First-principles data

Calculations on BaMgAsH [#156] with r²SCAN yield a volume per atom of 22 Å³/atom.

With r²SCAN, we obtain for a (11-20)-oriented surface of CoCu intermetallic [#166] (5.0 Å thin film) a workfunction of 4.4 eV.